With vdW-DF-C09, we obtain for AlBIn₃P₅ (Cm) (remark: doubtful: the cell and its end members may not have kept one structure) a formation energy referenced to the Cm phases of In₄BP₅ and Al₄BP₅ of 3.367 meV atom⁻¹.